Calculated properties

[DD-PBE0 on HSE06 geometries] diamond cubic Si, Mg interstitial defect (Mgᵢ), charge +1, spin 1/2, about Td symmetry, nucleus: Si with 4 Si at 2.36 Å, 4.73 Å from the atom with the most spin, mean of 4 alike (remark: probably depends on the cell's size; sensitive to the k-mesh; the isotropic part lacks core polarization): isotropic ²⁹Si hyperfine coupling a = -24.9 MHz, axial ²⁹Si hyperfine coupling b (A∥ = a + 2b) = -0.33 MHz
[PBEsol on HSE06 geometries] 4H-SiC (P63mc), P on C's site next to interstitial O, 4H polytype, charge 0, spin 1/2, on the quasi-cubic site of C, about C1 symmetry, nucleus: Si with 4 C at 1.91 to 1.93 Å, 3.18 Å from the atom with the most spin (remark: this charge is never the stable one; probably depends on the cell's size; sensitive to the k-mesh; the isotropic part lacks core polarization): isotropic ²⁹Si hyperfine coupling a = -46.9 MHz, axial ²⁹Si hyperfine coupling b (A∥ = a + 2b) = -0.23 MHz